Task: estimate the HSE06 result for HfV$_{4}$O$_{12}$ (space group R3c).
Answer: net moment 0.0 μB/atom

Q: What does r²SCAN+rVV10 give for the (111) surface plane of ThTe$_{4}$ (space group I422)?
A: The surface energy is 0.4 J/m2.

Task: estimate the r²SCAN result for Hf8N5 (space group P-4m2).
Answer: density 13.42 g/cm³, energy above competing phases 76 meV/atom, cohesive energy 7.23 eV/atom and states at Fermi level 0.43 per eV per atom

Task: estimate the r²SCAN result for Mg$_{26}$TiO$_{27}$ (space group Fm$\bar{3}$m).
Answer: density 3.65 g/cm³, energy above competing phases 29 meV/atom and cohesive energy 5.27 eV/atom

Q: What does r²SCAN give for Pt2GaP (space group Pmn21)?
A: The volume is 16 Å³/atom.

Q: What does r²SCAN give for Sc$_{3}$Ti$_{4}$WN$_{8}$ (space group I4/mmm)?
A: The energy of formation is -1.8 eV/atom.

Task: estimate the r²SCAN+rVV10 result for Cu$_{3}$PaTe$_{4}$ (space group P$\bar{4}$3m).
Answer: density 6.88 g/cm³, energy above competing phases 218 meV/atom and cohesive energy 3.91 eV/atom

Q: What does r²SCAN give for Ni$_{7}$Zn$_{3}$ (space group Cmmm)?
A: The density is 9.06 g/cm³, the energy above competing phases is 29 meV/atom, the cohesive energy is 3.82 eV/atom and the states at Fermi level is 0.68 per eV per atom.

Task: estimate the r²SCAN+rVV10 result for the (10$\bar{1}$) surface plane of Rb$_{4}$Ag$_{2}$H$_{3}$I$_{4}$F$_{5}$ (space group P1).
Answer: surface energy 0.3 J/m2

Task: estimate the r²SCAN+rVV10 result for AgBiS$_{2}$ (space group Fd$\bar{3}$m).
Answer: energy of formation -0.3 eV/atom
In the lab, AgBiS2 (phase not stated) shows a formation enthalpy of -118.6 kJ/mol, or -0.3073 eV/atom (298 K, EMF).

Q: What does r²SCAN+rVV10 give for wurtzite ZnPo?
A: The density is 7.33 g/cm³, the energy above competing phases is 7 meV/atom and the cohesive energy is 2.32 eV/atom.
In the lab, ZnPo (sphalerite, F-43m) shows a density of 7.2 g/cm³.

Task: estimate the r²SCAN result for Sc$_{4}$Hf$_{7}$N$_{12}$ (space group C2/m).
Answer: bulk modulus 237 GPa

Task: estimate the r²SCAN result for the (21-31) surface of Mg3Pt3Au2B (space group P-62m).
Answer: surface energy 1.3 J/m2

Task: estimate the HSE06 result for ordered Mg$_{0.5}$Zn$_{0.5}$O (space group Pmc2$_{1}$).
Answer: net moment 0.0 μB/atom

Task: estimate the r²SCAN+U result for Fe$_{2}$O$_{3}$ (space group C2/m).
Answer: bulk modulus 173 GPa
In experiments on Fe2O3 (hematite, R-3c), the bulk modulus is 202.7 GPa (polycrystal, 298 K, isothermal, ultrasonic interferometry).

Task: estimate the r²SCAN result for RhIrPt (space group Pmmn).
Answer: volume 14 Å³/atom